First-principles data

We ran r2SCAN+SOC on Li1 Rh6 Si4 (space group P-6m2) and found that its V/N is 14.0 Å^3/atom.
When Zn3CdHg2Se4Te2 (space group Cm) is calculated with SG4, the computed bandgap energy is 0.00 eV.
When W2SnS4Se2 (space group P3m1) is calculated with TASK, the density of states within about 0.2 eV of the Fermi energy is 0.167 states/eV per atom.
When LaNiAuGa (space group R3m) is calculated with SevenNet-0 (machine-learned potential), the V/N is 20.6 Å^3/atom.
When zinc-blende MgS is calculated with DFT (r2SCAN), the highest Gamma-point phonon wavenumber of the calculated cell is 346.5 cm-1.
When CsNaTa2O6 (space group Fm-3m) is calculated with r2SCANh, the computed bandgap energy is 3.29 eV.
When Ba2SiGeO6 (space group P21) is calculated with DFT (PBEsol), the bulk elastic modulus is 58 GPa.
We ran PET-MAD-S 1.6 (machine-learned potential) on PdPtBr6 (space group R-3) and found that its formation enthalpy is -0.46 eV atom⁻¹.